At the r2SCAN level, chalcopyrite silver gallium telluride (-1.5% biaxial strain in the (110) plane) shows an energy relative to the unstrained structure of 3.377 meV atom⁻¹ and an average in-plane stress (tensile positive) of -1.178 GPa. At the PET-MAD-S 1.6+D3(BJ) (machine-learned potential) level, Mg3ZnO4 in R-3m, No. 166 (-1.6% uniaxial strain along [1-100]) shows an energy relative to the unstrained structure of 2.192 meV atom⁻¹ and a σ_uniaxial (tensile > 0) of -4.909 GPa. At the r2SCAN level, CaHgCl2 in R-3m, No. 166 (+2.25% shear strain between [0001] and [11-20]) shows an energy relative to the unstrained structure of 0.107 meV atom⁻¹ and a tangential stress of 0.045 GPa. At the MACE-MPA-0 (machine-learned potential) level, zinc blende aluminum arsenide in F-43m, No. 216 (-1% biaxial strain in the (111) plane) shows an energy relative to the unstrained structure of 2.461 meV atom⁻¹ and an average in-plane stress (tensile positive) of -1.703 GPa. At the MS-PBEl level, Si2SnGe in Cc (+1% uniaxial strain along [001]) shows an energy relative to the unstrained structure of 0.903 meV atom⁻¹ and a σ_uniaxial (tensile > 0) of 1.344 GPa. According to PBEsol, SrZnO2 (strontium zinc oxide) in R-3m, No. 166 (+1% biaxial strain in the (10-10) plane) has an energy relative to the unstrained structure of 1.594 meV atom⁻¹ and an average in-plane stress (tensile positive) of 1.379 GPa. According to PBEsol, enargite-type copper thiophosphate (-1.5% biaxial strain in the (010) plane, other dimensions held) has an energy relative to the unstrained structure of 5.397 meV atom⁻¹ and an average in-plane stress (tensile positive) of -3.562 GPa. At the MACE-MPA-0 (machine-learned potential) level, Sr2P2O7 (strontium diphosphate) in C2/m, No. 12 (+1.12% shear strain between [001] and [010]) shows an energy relative to the unstrained structure of 0.201 meV atom⁻¹ and a tangential stress of 0.379 GPa. At the r2SCAN level, Cu4ZrS4 in I-42m, No. 121 (+1.6% biaxial strain in the (110) plane) shows an energy relative to the unstrained structure of 4.057 meV atom⁻¹ and an average in-plane stress (tensile positive) of 2.154 GPa. At the LDA level, KSrCO3F in P-6m2, No. 187 (-3% biaxial strain in the (0001) plane, other dimensions held) shows an energy relative to the unstrained structure of 15.85 meV atom⁻¹ and an average in-plane stress (tensile positive) of -6.222 GPa. At the r2SCAN level, rhombohedral LaGaO3 in R-3c (+3.6% biaxial strain in the (0001) plane) shows an energy relative to the unstrained structure of 35.26 meV atom⁻¹ and an average in-plane stress (tensile positive) of 12.69 GPa. At the SevenNet-l3i5 (machine-learned potential) level, YScIn2N4 in I-4m2, No. 119 (+3% biaxial strain in the (001) plane) shows an energy relative to the unstrained structure of 17.27 meV atom⁻¹ and an average in-plane stress (tensile positive) of 6.683 GPa.